Calculated properties

ωB97X-D3(BJ) run on SiH2I2 + SiH2Cl2 → SiHCl2SiHI2 + H2 (silylation, gas phase) finished: ΔS‡ (298 K, 1 bar, singlet path, vs. separated reactants) = -159.8 J/(mol K), zero-point energy of the singlet transition state relative to the separated reactants = -4.5 kJ/mol
r2SCAN ΔSCF on r2SCAN+rVV10 geometries run on bare Mo(110) slab, C atom (in C2H6N; bonded to 3 H and N; one of 2 alike) of reacted W(NtBu)2(NMe2)2 (split into C10H24N3W (on Mo) and C2H6N (on Mo)), adsorption density 0.65 nm⁻² (remark: not checked against measurements; other products may be lower) finished: core-level C 1s binding-energy shift (relative to C bonded to 3 H and N in gaseous W(NtBu)2(NMe2)2, after adding the adsorbate-free surface's work function) = -0.74 eV, initial-state part of the C 1s shift (relative to C bonded to 3 H and N in gaseous W(NtBu)2(NMe2)2, after adding the adsorbate-free surface's work function) = 1.65 eV, final-state (screening) part of the C 1s shift (relative to C bonded to 3 H and N in gaseous W(NtBu)2(NMe2)2, after adding the adsorbate-free surface's work function) = -2.39 eV
r2SCAN + T-matrix and Boltzmann transport run on 4H-SiC, substitutional Al on the C site, 4H, Al displaced from the h C lattice site like an interstitial adjacent to a vacancy, +3 charge state, 2 unpaired electrons, no free-carrier scattering, defect density 1×10²⁰ /cm³, directional average (remark: this method missed its lab check on dopants that give free carriers; the defect's scattering is probably a little low; leaves out scattering by the defect's spin or reorientation) finished: phonon thermal conductivity at 200 K = 258 W m⁻¹ K⁻¹, phonon thermal conductivity at 400 K = 114 W m⁻¹ K⁻¹, phonon thermal conductivity at 600 K = 79.1 W m⁻¹ K⁻¹
ωB97M-V/SMD//B3LYP-D4 with no outer waters run on complex formation in water (C2H2O4 + [Ge(C2O4)2(OH)2]²⁻ → [Ge(C2O4)3]²⁻ + 2 H2O), ligand, in any protonation state: oxalate (remark: not checked against measurements, and ωB97M-V/SMD's mean absolute error on binding constants is 9.3 log units) finished: decadic logarithm of K_eq at 25 °C = 8.6, standard Gibbs free energy of reaction at 25 °C = -49.2 kJ/mol